Calculated properties

FNS (P-42_1c, No. 114) was studied in GW (G0W0@r2SCAN), where its calculated electronic band gap equals 5.9 eV.
Within PBEsol, InAlO3 (Pm-3m) is found to have a bulk modulus B of 195 GPa.
Ga2InN6Sc3 (Amm2, No. 38) (ε_biax = +2% in the (001) plane, all other strains zero) was studied in HSE06, where its calculated Eg^dir equals 1.150 eV.
Within rev-vdW-DF2, CdSn2Te4Zn (P3m1, No. 156) (+1% (0001) biaxial strain) is found to have a mean atomic volume of 36 Å³/atom.
Within WC, Al5N2Sb3 (Cm, No. 8) is found to have an electronic density of states near the Fermi level (within about 0.2 eV) of 0.231 states/eV per atom.
Within evGW0@PBEsol, beta-acetonitrile (C2H3N) (Cmc21) (at 4 GPa) is found to have a calculated electronic band gap of 9.7 eV.
Within SOGGA11, Ni2Ru6Sc3Y (R3m, No. 160) is found to have an electronic density of states near the Fermi level (within about 0.4 eV) of 0.896 states/eV per atom.
CrFeIr2 (P2/m, No. 10) was studied in PBEsol, where its E_form equals -0.2 eV per atom.
Ca2Ir3Si (R-3m) was studied in r2SCAN, where its E_form equals -0.7 eV per atom.
AgPS2 (P4mm) was studied in PBEsol+D3, where its min. optical phonon freq. at Γ (imag. as negative) equals -210.2 cm-1.
Within r2SCAN, Cr2FeGaN (P4/mmm, No. 123) is found to have an electronic density of states near the Fermi level (within about 0.2 eV) of 0.690 states/eV per atom, a spin polarization near EF of 13.96 %, a Voigt–Reuss–Hill shear modulus of 58.64 GPa, a VRH Young's modulus of 147.2 GPa, a second-order elastic constant C11 of 169.1 GPa and a second-order elastic constant C12 of 30.21 GPa.
AgNiRh5 (R3m, No. 160) was studied in PBEsol, where its magnetic moment per atom equals 0.1 Bohr magnetons per atom.
Within r2SCAN, Pd5Pt2 (C2/m, No. 12) (-1% (001) biaxial strain) is found to have an electronic density of states near the Fermi level (within about 0.2 eV) of 1.830 states/eV per atom, a total energy per atom referenced to zero strain of 1.772 meV atom⁻¹ and a direction-averaged in-plane stress σip (positive for tension) of -1.966 GPa.
Au2Cu3Ga2Ni (Amm2, No. 38) (lattice parameters set to Au2Cu3NiSn2 values) was studied in r2SCAN+rVV10, where its electronic density of states near the Fermi level (within about 0.2 eV) equals 0.412 states/eV per atom.
RbPbCl3 (rubidium lead trichloride) (R-3c, No. 167) (lattice parameters set to RbPbBr3 values) was studied in r2SCAN+SOC, where its orientationally averaged effective hole mass (harmonic average) equals 0.336 m_0.
Within PBEsol, AcFeH6Li (P3m1, No. 156) (uniaxially strained by -1% along [0001]) is found to have a mean atomic volume of 10 Å³/atom.